First-principles data

reaction Ru(chd)(CO)3* → Ru(chd)(CO)2* + CO* on Al-terminated RuAl(100), chd: 1,3-cyclohexadiene; harmonic transition-state theory on r²SCAN+rVV10//rev-vdW-DF2 (remark: the same calculation in rev-vdW-DF2 missed its lab check on barriers; DFT didn't follow the whole path); log10 of the backward rate constant in s⁻¹ (300 °C, per site at unit coverages): -3.8; log10 of the reaction probability per collision from the gas (300 °C): -0.1
cleavage of iodine from surface-bound SiI3, with SiI2 and I both staying adsorbed, on NbSi2(10-12) terminated by silicon; harmonic transition-state theory on RPBE//rev-vdW-DF2 (remark: the surface itself rearranges); log10 of the backward rate constant in s⁻¹ (300 °C, per site at unit coverages): 7.1
reaction Al(CH3CH(CH2)CH3)3Cl* + Ti(N(CH3)2)2Cl* → Ti(CH3CH(CH2)CH3)(N(CH3)2)2Cl* + Al(CH3CH(CH2)CH3)2Cl* on Al-terminated γ-TiAl(110); harmonic transition-state theory on rev-vdW-DF2 (remark: this method missed its lab check on barriers); log10 of the backward rate constant in s⁻¹ (300 °C, per site at unit coverages): -0.7
HCOOH* → HCO* + OH* on CH2CHCH2-precovered Mo(110) (2.7 CH2CHCH2/nm²), simulation cell of 1.12 nm² in the surface plane; harmonic transition-state theory on optB88-vdW//rev-vdW-DF2 (remark: the same calculation in rev-vdW-DF2 missed its lab check on clean surfaces' barriers; may be too fast, as any rise to the separated fragments isn't counted); log10 of the backward rate constant in s⁻¹ (300 °C, per site at unit coverages): -2.7
reaction of Al(CH3CH(CH2)CH3)3Cl* with Ta(CH3)3Cl* to form Al(CH3CH(CH2)CH3)2Cl* and Ta(CH3CH(CH2)CH3)(CH3)3Cl* on aluminum-terminated Al3Ta(110); harmonic transition-state theory on optB88-vdW//rev-vdW-DF2 (remark: the same calculation in rev-vdW-DF2 missed its lab check on barriers; a pose with a barely broken bond is lower); log10 of the backward rate constant in s⁻¹ (300 °C, per site at unit coverages): -1.5
CCCCC* dissociation into CCCC* and C* on the Co/Si-terminated CoSi(100) surface; harmonic transition-state theory on RPBE//rev-vdW-DF2 (remark: the surface itself rearranges; the saddle has no imaginary mode on a rigid slab; the barrier may be too low, as DFT didn't follow the whole path); log10 of the backward rate constant in s⁻¹ (300 °C, per site at unit coverages): 5.6
H2* → 2 H* on acac-precovered Ir(111) (3.1 acac/nm²), 1.61 nm² cell, acac: acetylacetonate; harmonic transition-state theory on RPBE//rev-vdW-DF2 (remark: the layer rearranges into a lower form than its reference; the layer has a lower arrangement that the search missed; the search may have missed a lower arrangement of the layer; no saddle, as the path falls straight to the products); log10 of the backward rate constant in s⁻¹ (300 °C, per site at unit coverages): 8.9
*CH3CH(CH3)NC(CH3)NC(CH3)CH3 → *CH3CH(CH3)NC(CH3)NC(CH2)CH3 + *H on the Al/Ni-terminated NiAl(110) facet; harmonic transition-state theory on RPBE//rev-vdW-DF2; log10 of the backward rate constant in s⁻¹ (300 °C, per site at unit coverages): 5.1; log10 of the reaction probability per collision from the gas (300 °C): -17.7
splitting of adsorbed H2 into 2 adsorbed hydrogen atoms on the rhodium (111) surface carrying 2.0 CH2CHCH2 species per square nanometer, simulation cell of 1.01 nm² in the surface plane; harmonic transition-state theory on optB88-vdW//rev-vdW-DF2 (remark: the same calculation in rev-vdW-DF2 missed its lab check on clean surfaces' barriers); log10 of the backward rate constant in s⁻¹ (300 °C, per site at unit coverages): 8.7; log10 of the reaction probability per collision from the gas (300 °C, if the layer doesn't block it): 0.0
conversion of adsorbed Mo(NH3)I4 to adsorbed Mo(NH2)(HI)I3 on Mo/N-terminated β-Mo2N(001); harmonic transition-state theory on RPBE//rev-vdW-DF2 (remark: the program warned about an electronic state; close to its periodic image, so may depend on the cell's size; only an estimate, as no saddle converged; a reactant or product has no intact minimum); log10 of the backward rate constant in s⁻¹ (300 °C): -6.8
surface reaction SiCl2SiCl3(a) → SiCl3(a) + SiCl2(a) on (Sc,Si)-terminated ScSi(010) in the c < a < b axis convention; harmonic transition-state theory on r²SCAN+rVV10//rev-vdW-DF2 (remark: the same calculation in rev-vdW-DF2 missed its lab check on barriers; the program warned about an electronic state; only an estimate, as no saddle converged; further bonds break past the saddle); log10 of the backward rate constant in s⁻¹ (300 °C, per site at unit coverages): 0.4
the reaction AlH2* + CuI* → AlH2I* + Cu* on Cu(111); harmonic transition-state theory on RPBE//rev-vdW-DF2 (remark: close to its periodic image, so may depend on the cell's size; a lower minimum than the products' lies just after the saddle); log10 of the backward rate constant in s⁻¹ (300 °C, per site at unit coverages): 12.3
the reaction Ru(dmbd)(CO)2* → Ru(dmbd)(CO)* + CO* on Ru(10-15), dmbd: 2,3-dimethylbutadiene; harmonic transition-state theory on RPBE//rev-vdW-DF2 (remark: the barrier may be far too high, as the path may not begin at the reactant's lowest pose; the path may not begin at the reactant's pose); log10 of the backward rate constant in s⁻¹ (300 °C, per site at unit coverages): 9.4
CH3Br_ad → CH3_ad + Br_ad on TiSi2(021) (C49 phase, Si termination, axes b > c > a); harmonic transition-state theory on RPBE//rev-vdW-DF2; log10 of the backward rate constant in s⁻¹ (300 °C, per site at unit coverages): -8.4; log10 of the reaction probability per collision from the gas (300 °C): -9.4
bond scission of adsorbed CHNH that gives CH* and NH* on the Si-terminated (10-12) surface of TaSi2; harmonic transition-state theory on r²SCAN+rVV10//rev-vdW-DF2 (remark: the same calculation in rev-vdW-DF2 missed its lab check on barriers; the surface itself rearranges); log10 of the backward rate constant in s⁻¹ (300 °C, per site at unit coverages): -3.8
splitting of adsorbed cyclo[CH(SiCl3)CHCHCHCH] into adsorbed Cp and adsorbed SiCl3 on the Si-terminated (110) facet of Mo3Si; harmonic transition-state theory on RPBE//rev-vdW-DF2; log10 of the backward rate constant in s⁻¹ (300 °C, per site at unit coverages): -3.6; log10 of the reaction probability per collision from the gas (300 °C): -17.6
*AlH3F → *AlH2F + *H on the Al/Ir-terminated IrAl(110) facet; harmonic transition-state theory on rev-vdW-DF2 (remark: this method missed its lab check on barriers; a bond is so stretched that an adsorbate may be little more than its pieces; the barrier may be too low, as DFT didn't follow the whole path); log10 of the backward rate constant in s⁻¹ (300 °C, per site at unit coverages): 6.8
the reaction SiH2OH* → SiHOH* + H* on W(110); harmonic transition-state theory on optB88-vdW//rev-vdW-DF2 (remark: the same calculation in rev-vdW-DF2 missed its lab check on barriers); log10 of the backward rate constant in s⁻¹ (300 °C, per site at unit coverages): 9.3
the reaction Ta(HN(CH3)2)(N(CH3)2)3(NH2)* → Ta(N(CH3)2)3(NH2)* + HN(CH3)2* on N-terminated ε-TaN(10-11); harmonic transition-state theory on RPBE//rev-vdW-DF2 (remark: only an estimate, as no saddle converged; a reactant or product has no intact minimum); log10 of the backward rate constant in s⁻¹ (300 °C, per site at unit coverages): -9.8
adsorbed H2O + adsorbed I → adsorbed HI + adsorbed OH on Al-terminated Al3Ti(110); harmonic transition-state theory on rev-vdW-DF2 (remark: this method missed its lab check on barriers); log10 of the backward rate constant in s⁻¹ (300 °C, per site at unit coverages): 11.4
*SiFI3 → *SiFI2 + *I on the Ni/Si-terminated NiSi(111) facet; harmonic transition-state theory on RPBE//rev-vdW-DF2; log10 of the backward rate constant in s⁻¹ (300 °C, per site at unit coverages): -3.1; log10 of the reaction probability per collision from the gas (300 °C): -9.7
decomposition of adsorbed Ti(CH3)(NH3)Cl3 to adsorbed Ti(CH3)Cl3 and adsorbed NH3 on N/Ti-terminated TiN(100); harmonic transition-state theory on optB88-vdW//rev-vdW-DF2 (remark: the same calculation in rev-vdW-DF2 missed its lab check on barriers; a lower minimum than the products' lies just after the saddle; only an estimate, as no saddle converged); log10 of the backward rate constant in s⁻¹ (300 °C, per site at unit coverages): 8.1
the reaction SiBrCl3* → SiBrCl2* + Cl* on Si-terminated TiSi(210) (axes b < c < a); harmonic transition-state theory on RPBE//rev-vdW-DF2; log10 of the backward rate constant in s⁻¹ (300 °C, per site at unit coverages): -4.2; log10 of the reaction probability per collision from the gas (300 °C): -11.0
the reaction SiI* → I* + Si* on Si-terminated hexagonal MoSi2(10-11); harmonic transition-state theory on optB88-vdW//rev-vdW-DF2 (remark: the same calculation in rev-vdW-DF2 missed its lab check on barriers; the surface itself rearranges; the barrier may be too low, as DFT didn't follow the whole path); log10 of the backward rate constant in s⁻¹ (300 °C, per site at unit coverages): 6.4
C2H6* dissociation to 2 CH3* on the Hf/N termination of HfN(100); harmonic transition-state theory on RPBE//rev-vdW-DF2 (remark: the program warned about an electronic state); log10 of the backward rate constant in s⁻¹ (300 °C, per site at unit coverages): -16.3; log10 of the reaction probability per collision from the gas (300 °C): -25.0
elementary step SiClN(CH3)2* → N(CH3)2* + SiCl* on Si-terminated RhSi(011) in the MnP structure (b < a < c setting); harmonic transition-state theory on rev-vdW-DF2 (remark: this method missed its lab check on barriers; a lower minimum than the products' lies just after the saddle); log10 of the backward rate constant in s⁻¹ (300 °C, per site at unit coverages): 11.8
the reaction Al(Me-amd)* → Al* + Me-amd* on Al-terminated θ-CuAl2(001) precovered with 10.9 Al per nm², 1.46 nm² cell, Me-amd: N,N'-dimethylacetamidinate; harmonic transition-state theory on optB88-vdW//rev-vdW-DF2 (remark: the same calculation in rev-vdW-DF2 missed its lab check on clean surfaces' barriers; an adsorbed state may be short-lived; the saddle has no imaginary mode on a rigid slab; the surface itself rearranges); log10 of the backward rate constant in s⁻¹ (300 °C, per site at unit coverages): 6.8
CH* dissociation to C* and H* on the Al/Co termination of CoAl(110); harmonic transition-state theory on rev-vdW-DF2 (remark: this method missed its lab check on barriers; a lower minimum than the products' lies just after the saddle); log10 of the backward rate constant in s⁻¹ (300 °C, per site at unit coverages): 5.3
SiHF3* → SiHF2* + F* on Ru/Si-terminated RuSi(110) with the CsCl structure; harmonic transition-state theory on r²SCAN+rVV10//rev-vdW-DF2 (remark: the same calculation in rev-vdW-DF2 missed its lab check on barriers; the barrier may be too low, as DFT didn't follow the whole path; it probably has a faster way to split; DFT didn't follow the whole path); log10 of the backward rate constant in s⁻¹ (300 °C, per site at unit coverages): -0.9; log10 of the reaction probability per collision from the gas (300 °C): -10.3
H loss from cyclo[CH(CH3)CH2CH2CH2CH2]* to the surface, giving cyclo[C(CH3)CH2CH2CH2CH2]* + H*, on Al/Sc-terminated Al3Sc(111); harmonic transition-state theory on RPBE//rev-vdW-DF2; log10 of the backward rate constant in s⁻¹ (300 °C, per site at unit coverages): 7.4; log10 of the reaction probability per collision from the gas (300 °C): -18.6
the reaction Co(iPr-amd)2* → Co(CH3CH(CH2)NC(CH3)NCH(CH3)CH3)(iPr-amd)* + H* on Co(0001), iPr-amd: N,N'-diisopropylacetamidinate; harmonic transition-state theory on RPBE//rev-vdW-DF2 (remark: may be bound too weakly, as this method favours another spin); log10 of the backward rate constant in s⁻¹ (300 °C, per site at unit coverages): 1.0; log10 of the reaction probability per collision from the gas (300 °C): -34.4
reaction AlH2(Me-amd)* → AlH(Me-amd)* + H* on Al/Rh-terminated RhAl(110), Me-amd: N,N'-dimethylacetamidinate; harmonic transition-state theory on optB88-vdW//rev-vdW-DF2 (remark: the same calculation in rev-vdW-DF2 missed its lab check on barriers); log10 of the backward rate constant in s⁻¹ (300 °C, per site at unit coverages): 12.6; log10 of the reaction probability per collision from the gas (300 °C): 0.0